DFT results

hybrid DFT (HSE06) gives ThK2Cl6 (space group I4/m) a calculated band gap of 6.56 eV.

hybrid DFT (HSE06) gives KOH·2H2O (space group Pmm2) a calculated band gap of 6.21 eV.

r2SCAN+U predicts that FeCrCl4 (space group P-1) has a calculated band gap of 1.43 eV.

hybrid DFT (HSE06) predicts that AsF5 (arsenic(V) fluoride) (space group I4) has a calculated band gap of 6.93 eV.